Computed values

Compound, System, Method, Remark, Passivation reaction energy (negative if exothermic) exchanging atoms with orthorhombic S8 (Fermi level at mid-gap of amorphous InGaZnO4) [eV], "E_pass for H2S passivation with H2 evolution, negative if exothermic, EF = midgap of amorphous InGaZnO4 [eV]"
V_O–S complex near the a-Al2O3/a-InGaZnO4 interface, "depth in a-Al2O3 = 1.2 Å, relative to interface 1", DFT-HSE06, one site in one model; includes a wider rearrangement of the stack; a lower structure may be missing; not checked against measurements, 2.57, 2.99